First-principles data

Q: What does hybrid DFT (HSE06) give for the (010) surface of SrAg2GaSn (Imm2) (4.5 Å film)?
A: The density of states within about 0.2 eV of the Fermi energy is 0.441 states/eV per atom.